| Formula | Space group | System | Theory | Remark | Result |
|---|---|---|---|---|---|
| Pb7S3Se4 | C2/m | (110) surface, 8.3 Å film | DFT (PBEsol) | - | surface energy 0.42 J/m2 |
| RuCoCu4Au3 | Imm2 | - | r2SCAN meta-GGA | - | V/N 14.0 A^3/atom |
| HgZn2Te3 | P3m1 | - | Stillinger-Weber (force field) | without LO-TO splitting | maximum zone-center phonon frequency (no LO-TO splitting) 271 cm-1 |
| Ta₂TiHfGe₂ | I4mm | - | DFT (PBEsol) | - | electronic DOS in a window of about ±0.4 eV centered on the Fermi energy 0.546 states/eV per atom; G_VRH 59.02 GPa; Young's modulus (Voigt–Reuss–Hill average) 157.9 GPa; elastic constant C11 203.7 GPa; elastic constant C12 182.1 GPa; elastic constant C13 90.82 GPa |